Computed values

Task: estimate the HSE06 hybrid DFT result for the (La_Zr–Sr_Hf) defect complex in ordered Hf0.5Zr0.5O2 (Pc) (polar orthorhombic phase, Hf and Zr in alternate (001) planes, charge 0, spin 1/2, about C1 symmetry, nucleus: O with 2 Zr at 2.14 to 2.20 Å, 1 Hf at 2.23 Å and 1 O at 2.26 Å, with the most spin) (remark: the defect's images may have set the spin's place).
Answer: ¹⁷O HFC principal value Aii (lowest in magnitude) 24.8 MHz, intermediate-magnitude principal value of the ¹⁷O hyperfine tensor 26.0 MHz, ¹⁷O A-tensor eigenvalue of largest magnitude -227 MHz and A_iso^core(¹⁷O) 72.7 MHz

Task: estimate the HSE06 hybrid DFT result for Mg on Hf's site next to interstitial Li in monoclinic HfO2 (P21/c) (charge 0, spin 1/2, about C1 symmetry, nucleus: O with 1 Li at 2.01 Å, 2 Hf at 2.03 to 2.13 Å and 1 Mg at 2.07 Å, 2.68 Å from the atom with the most spin) (remark: this charge is never the stable one).
Answer: ¹⁷O HFC principal value Aii (lowest in magnitude) -1.35 MHz, intermediate-magnitude principal value of the ¹⁷O hyperfine tensor -1.41 MHz, ¹⁷O A-tensor eigenvalue of largest magnitude -20.4 MHz and A_iso^core(¹⁷O) 5.11 MHz